Computed values

ZrSiO4 with an amorphous structure, reaction Si-O + H2 → Si-H + H-O of one molecule with one Si-O bond, at a 1.65 Å scissile bond chosen as representative, where the attacked silicon has 4 O ligands and the leaving oxygen binds 1 Si and 2 Zr at 98° and 139° to the bond / PBE0-D3(BJ) on r²SCAN+rVV10 geometries (remark: not checked against measurements; a learned potential made the glass; the search is unsure in glasses with a metal) / energy of the molecule beside the bond before it reacts (relative to the free gas and the empty glass) 0.06 eV
SrTiO3 with an amorphous structure, reaction Ti-O + NH3 → Ti-NH2 + H-O of one molecule with one Ti-O bond, at one 1.98 Å bond picked for a low transition state and for a low product, with the attacked Ti bonded to 5 O, and the leaving O to 3 Ti and 1 Sr at angles of 96°, 107° and 156° to the bond / r²SCAN on r²SCAN+rVV10 geometries (remark: not checked against measurements; a learned potential made the glass; other bonds change too; the search is unsure in glasses with a metal) / energy of the molecule beside the bond before it reacts (relative to the free gas and the empty glass) 0.25 eV
MgSiO3 with an amorphous structure, reaction Mg-O + NH3 → Mg-NH2 + H-O of one molecule with one Mg-O bond, one Mg–O bond (1.97 Å, chosen for a low saddle-point energy), Mg under attack 4-fold coordinated by O, leaving O shared by 1 Si and 2 Mg at 91° and 141° to the bond / r²SCAN on r²SCAN+rVV10 geometries (remark: not checked against measurements; a learned potential made the glass; other bonds change too; the search is unsure in glasses with a metal) / energy of the molecule beside the bond before it reacts (relative to the free gas and the empty glass) -0.70 eV
Zr2Al2O7 with an amorphous structure, reaction Al-O + H2 → Al-H + H-O of one molecule with one Al-O bond, one site chosen for a low-lying TS, bond length 1.81 Å, attacked Al neighbors: 5 O, leaving O neighbors: 1 Al + 2 Zr, angles to the bond: 101°, 125° / rev-vdW-DF2 on r²SCAN+rVV10 geometries (remark: not checked against measurements; a learned potential made the glass; the search is unsure in glasses with a metal) / energy of the molecule beside the bond before it reacts (relative to the free gas and the empty glass) 0.65 eV
amorphous hydrogenated silicon carbonitride (a-SiCN:H) containing 21 at.% hydrogen (Si46N32C26H28 model), reaction Si-H + H2 → Si-H + H2 of one molecule with one Si-H bond, at one 1.49 Å Si–H bond selected for a low transition-state energy, attacked Si coordinated by 1 H, 1 N and 2 C, leaving H by 1 Si / r²SCAN on r²SCAN+rVV10 geometries (remark: not checked against measurements; the glass is a bond-switching model; this glass's gap and easiest reactions may be those of defects) / energy of the molecule beside the bond before it reacts (relative to the free gas and the empty glass) -0.04 eV
BPSG (Si28B6P4O75 model, Si:B:P = 14:3:2), reaction P-O + H2S → P-SH + H-O of one molecule with one P-O bond, one selected 1.57 Å bond with a low TS and a low product, the attacked P bonded to 4 O, the leaving O bonded to 1 P and 1 Si at 151° to the bond / r²SCAN+rVV10 (remark: not checked against measurements; the glass is a bond-switching model) / energy of the molecule beside the bond before it reacts (relative to the free gas and the empty glass) -0.33 eV
Si4O5N2 with an amorphous structure, reaction Si-N + HCl → Si-Cl + H-N of one molecule with one Si-N bond, cleavage of one typical 1.73 Å bond between the attacked Si (bonded to 2 O, 2 N) and N (bonded to 3 Si, at 107° and 129° to the cleaved bond) / r²SCAN on r²SCAN+rVV10 geometries (remark: not checked against measurements; a learned potential made the glass) / energy of the molecule beside the bond before it reacts (relative to the free gas and the empty glass) -0.20 eV
HfSiO4 with an amorphous structure, reaction Hf-O + CH3OH → Hf-OCH3 + H-O of one molecule with one Hf-O bond, one typical reaction site, bond length 2.19 Å, first shell of the attacked Hf: 7 O, of the leaving O: 1 Si and 2 Hf at 87° and 136° to the bond / rev-vdW-DF2 on r²SCAN+rVV10 geometries (remark: not checked against measurements; a learned potential made the glass; other bonds change too; the search is unsure in glasses with a metal) / energy of the molecule beside the bond before it reacts (relative to the free gas and the empty glass) -0.89 eV
FSG (SiOF) with 7 at.% F (modeled as Si36F8O68), reaction Si-F + H2S → Si-SH + HF of one molecule with one Si-F bond, for one representative 1.58 Å bond, attacked Si with Si–F 1.58 Å and Si–O 1.60, 1.62 and 1.62 Å, leaving F bonded to 1 Si / r²SCAN on r²SCAN+rVV10 geometries (remark: not checked against measurements; the glass is a bond-switching model) / energy of the molecule beside the bond before it reacts (relative to the free gas and the empty glass) -0.16 eV
SiOₓ (amorphous, x = 1.75, cell formula Si40O70), reaction Si-Si + HBr → Si-Br + H-Si of one molecule with one Si-Si bond, one bond selected for low TS energy, r = 2.37 Å, CN(attacked Si) = 3 O + 1 Si, CN(leaving Si) = 3 O + 1 Si, angles to the bond at the leaving atom 107°, 110° and 112° / r²SCAN+rVV10 (remark: not checked against measurements; the glass is a bond-switching model) / energy of the molecule beside the bond before it reacts (relative to the free gas and the empty glass) -0.18 eV
amorphous SiO2 of ordinary density, built by bond switching, reaction Si-O + HCl → Si-Cl + H-O of one molecule with one Si-O bond, at one 1.62 Å bond picked as typical, with the attacked Si bonded to 4 O, and the leaving O to 2 Si at an angle of 156° to the bond / rev-vdW-DF2 on r²SCAN+rVV10 geometries (remark: not checked against measurements; the glass is a bond-switching model) / energy of the molecule beside the bond before it reacts (relative to the free gas and the empty glass) -0.38 eV
silicon-rich hydrogenated amorphous silicon nitride (SiN:H) with 13% H (modelled as Si52N56H16), reaction Si-N + HBr → Si-Br + H-N of one molecule with one Si-N bond, at one 1.74 Å bond picked for a low transition state and for a low product, with the attacked Si bonded to 2 N and 2 Si, and the leaving N to 1 H and 2 Si at angles of 113° and 138° to the bond / PBE0-D3(BJ) on r²SCAN+rVV10 geometries (remark: not checked against measurements; the glass is a bond-switching model) / energy of the molecule beside the bond before it reacts (relative to the free gas and the empty glass) -0.42 eV
amorphous Nb2O5, reaction Nb-O + H2 → Nb-H + H-O of one molecule with one Nb-O bond, at one 3.99 Å bond picked for a low transition state, with the attacked Nb bonded to 6 O, and the leaving O to 2 Nb at angles of 55° and 167° to the bond / r²SCAN on r²SCAN+rVV10 geometries (remark: not checked against measurements; a learned potential made the glass; other bonds change too; the search is unsure in glasses with a metal; counted from a lower form of the glass) / energy of the molecule beside the bond before it reacts (relative to the free gas and the empty glass) 0.09 eV
Al3O3N with an amorphous structure, reaction Al-O + H2 → Al-H + H-O of one molecule with one Al-O bond, one typical site, r(Al–O) = 1.79 Å, CN of attacked Al = 2 O + 2 N, CN of leaving O = 3 Al, θ(Al–O–Al) = 119°, 139° from the reacting bond / PBE0-D3(BJ) on r²SCAN+rVV10 geometries (remark: not checked against measurements; a learned potential made the glass; the search is unsure in glasses with a metal) / energy of the molecule beside the bond before it reacts (relative to the free gas and the empty glass) 0.95 eV
Zn2SiO4 with an amorphous structure, reaction Zn-O + H2 → Zn-H + H-O of one molecule with one Zn-O bond, one 3.36 Å bond, chosen for its low-lying saddle point, between the attacked Zn (bonded to 3 O) and the leaving O (bonded to 1 Si and 2 Zn, at 65°, 113° and 139° to the bond) / r²SCAN+rVV10 (remark: not checked against measurements; a learned potential made the glass; other bonds change too; the search is unsure in glasses with a metal; counted from a lower form of the glass) / energy of the molecule beside the bond before it reacts (relative to the free gas and the empty glass) -0.28 eV
amorphous hydrogenated silicon carbide (a-SiC:H) containing 42 at.% hydrogen (Si40C44H60 model), reaction Si-H + CH3OH → Si-OCH3 + H2 of one molecule with one Si-H bond, one typical 1.49 Å Si–H bond, bonded neighbours: 1 H and 3 C for the target Si, 1 Si for the outgoing H / rev-vdW-DF2 on r²SCAN+rVV10 geometries (remark: not checked against measurements; the glass is a bond-switching model) / energy of the molecule beside the bond before it reacts (relative to the free gas and the empty glass) 0.73 eV
hydrogenated amorphous silicon, with 10% H (modelled as H12Si108), reaction Si-Si + HCl → Si-Cl + H-Si of one molecule with one Si-Si bond, at one 2.29 Å bond picked for a low transition state, with the attacked Si bonded to 4 Si, and the leaving Si to 4 Si at angles of 62°, 111° and 138° to the bond / r²SCAN on r²SCAN+rVV10 geometries (remark: not checked against measurements; a learned potential made the glass; some cells of the glass have a lower form) / energy of the molecule beside the bond before it reacts (relative to the free gas and the empty glass) 0.11 eV
amorphous SiBCN with 8 at.% H (Si28B24N54C8H10 model), reaction B-N + CH3OH → B-OCH3 + H-N of one molecule with one B-N bond, one B–N bond (1.46 Å) chosen for a low-lying TS, with 2 N and 1 C around the attacked B, and 1 B and 2 Si around the leaving N, whose other bonds lie at 109° and 114° to it / r²SCAN on r²SCAN+rVV10 geometries (remark: not checked against measurements; the glass is a bond-switching model; this glass's gap and easiest reactions may be those of defects) / energy of the molecule beside the bond before it reacts (relative to the free gas and the empty glass) -0.27 eV
GeS2 with an amorphous structure, reaction Ge-S + NH3 → Ge-NH2 + H-S of one molecule with one Ge-S bond, for one representative 2.23 Å Ge–S bond, attacked Ge coordinated by 4 S, leaving S by 2 Ge, Ge–S–Ge angle 109° / r²SCAN+rVV10 (remark: not checked against measurements; a learned potential made the glass) / energy of the molecule beside the bond before it reacts (relative to the free gas and the empty glass) 0.07 eV
organosilicate glass (SiCOH) with one methyl group to each Si (modelled as Si22C22O33H66), reaction Si-CH3 + HBr → Si-Br + CH4 of one molecule with one Si-CH3 bond, at one 1.84 Å bond picked for a low transition state, with the attacked Si bonded to 3 O and 1 C, and the leaving C to 3 H and 1 Si at angles of 111°, 111° and 112° to the bond / r²SCAN+rVV10 (remark: not checked against measurements; the glass is a bond-switching model) / energy of the molecule beside the bond before it reacts (relative to the free gas and the empty glass) -0.49 eV
Y2Si2O7 with an amorphous structure, reaction Si-O + NH3 → Si-NH2 + H-O of one molecule with one Si-O bond, one site chosen for a low-lying TS, bond length 1.61 Å, attacked Si neighbors: 4 O, leaving O neighbors: 1 Si + 2 Y, angles to the bond: 88°, 141° / r²SCAN+rVV10 (remark: not checked against measurements; a learned potential made the glass; other bonds change too; the search is unsure in glasses with a metal) / energy of the molecule beside the bond before it reacts (relative to the free gas and the empty glass) -0.82 eV
organosilicate glass (SiCOH) with one methyl group to three Si (modelled as Si30C10O55H30), reaction Si-CH3 + H2S → Si-SH + CH4 of one molecule with one Si-CH3 bond, at one 1.83 Å bond picked as typical, with the attacked Si bonded to 3 O and 1 C, and the leaving C to 3 H and 1 Si at angles of 110°, 111° and 112° to the bond / rev-vdW-DF2 on r²SCAN+rVV10 geometries (remark: not checked against measurements; the glass is a bond-switching model) / energy of the molecule beside the bond before it reacts (relative to the free gas and the empty glass) -0.44 eV
As2Se3 with an amorphous structure, reaction As-As + H2 → As-H + H-As of one molecule with one As-As bond, at one 2.51 Å bond picked for a low transition state and as typical, with the attacked As bonded to 1 Se and 2 As, and the leaving As to 2 Se and 1 As at angles of 89° and 107° to the bond / rev-vdW-DF2 on r²SCAN+rVV10 geometries (remark: not checked against measurements; a learned potential made the glass) / energy of the molecule beside the bond before it reacts (relative to the free gas and the empty glass) 0.10 eV
amorphous SiO2 network averaging 1/6 OH group per Si atom (model stoichiometry Si36O75H6), reaction Si-O + H2S → Si-SH + H-O of one molecule with one Si-O bond, attack on Si bonded to 4 O, cleaving one 1.61 Å bond to O that bridges 2 Si at 141°, site chosen for low product energy / r²SCAN on r²SCAN+rVV10 geometries (remark: not checked against measurements; the glass is a bond-switching model) / energy of the molecule beside the bond before it reacts (relative to the free gas and the empty glass) 0.03 eV